Computed values

formula	space group	case	functional	remark	result
rhombohedral Al3 Ga4 P7	R3	Ge incorporated on the P sublattice (site 3 of 3), 1 out of 21	rev-vdW-DF2	doubtful: it includes the strain energy of another functional's geometry	substitution energy 1.68 eV
orthorhombic F3 Li2 Rb1	Immm	-	HSE06	-	volume 12.4 Å³ per atom